C11H21O2P in P-1 was studied in r2SCAN+rVV10, where its bulk over shear modulus equals 2.02, its longitudinal sound speed equals 3.75 km/s, its transverse sound speed equals 2.05 km/s, its mean sound speed equals 2.28 km/s, its Debye temperature equals 336 K and its minimum lattice thermal conductivity equals 1.1 W/(m K).
Co4Ni8Pt in C2/m was studied in r²SCAN, where its plasma frequency equals 5.24 eV, its rms Fermi velocity equals 3.47 ×10⁵ m/s, its resistivity times mean free path equals 9.77 ×10⁻¹⁶ Ω m², its lowest plasma frequency equals 5.02 eV, its highest plasma frequency equals 5.51 eV and its resistivity times mean free path along best axis equals 9.06 ×10⁻¹⁶ Ω m².
Within r2SCAN+U, Na2MgMnCl6 in R3 is found to have an electrons per atom (filled shells, Mn 3d) of 5.2, a band centre from the valence band top (filled shells, Mn 3d) of -2.45 eV, an electrons per atom (filled shells, Cl 3p) of 5.7 and a band centre from the valence band top (filled shells, Cl 3p) of -1.74 eV.
La6SbSe3S2 in C2/m was studied in r2SCAN+rVV10, where its volume equals 28.3 Å³ per atom.
Within r²SCAN, FeNi5P in P4/mmm is found to have an energy of formation of -0.29 eV per atom.
Ca5N2S2 in C2/m was studied in r2SCAN shifted to the HSE06 gap, where its refractive index at long wavelengths equals 2.23, its electronic permittivity equals 4.95, its refractive index at 589 nm equals 2.39, its birefringence at long wavelengths equals 0.067, its birefringence at 589 nm equals 0.081 and its onset of direct absorption at 1 per μm equals 2.70 eV.
Within r2SCAN+U shifted to the HSE06 gap, Cr2SnGeO8 in C2/m is found to have a calculated onset above band gap of 0.01 eV, an onset of direct absorption at 10 per μm of 1.78 eV and an efficiency of an ideal solar cell 0.5 μm thick by direct absorption of 27.8 %.
Sc4PtSnO in Cmcm was studied in r²SCAN, where its resistivity times mean free path along worst axis equals 71.2 ×10⁻¹⁶ Ω m².
Within r²SCAN, Hf4Rh3Zn in I4/mmm is found to have a states at Fermi level with spin-orbit coupling of 0.55 per eV per atom and a cohesive energy with spin-orbit coupling of 5.87 eV/atom.
Within r²SCAN, ordered Mg2.5Zn2.5Pd in Immm is found to have an interband ε2 (3 eV) of 9.9 and an interband ε2 (5 eV) of 3.0.
Within r²SCAN, SmPd2As2 in I4/mmm is found to have a states at the Fermi level of 0.27 per eV per atom.
Within r2SCAN+rVV10 shifted to the HSE06 gap, Rb3NdDy2S6 in C2/m is found to have a refractive index at 589 nm (perpendicular to the ab plane) of 2.18, a refractive index at 589 nm (along b) of 2.29 and a refractive index at 589 nm (along a) of 2.29.
Within r2SCAN+rVV10, HgGa2I2 in R-3m is found to have a hole mass (in the ab plane) of 0.67 m_e and a hole mass (along c) of 0.72 m_e.
Within r²SCAN, Mo2Cr3B2 in C2/m is found to have a mean Bader charge (Mo) of 0.54 e, a mean Bader charge (Cr) of 0.31 e and a mean Bader charge (B) of -1.00 e.
Within r2SCAN+U, Li3FeP8O24 in C2 is found to have a magnetisation of 0.19 T and a spin polarisation at Fermi level of -100 %.
FrNiPdF5 in Imma was studied in r2SCAN+U, where its electron mass (along c) equals 1.8 m_e and its electron mass (along b) equals 3.0 m_e.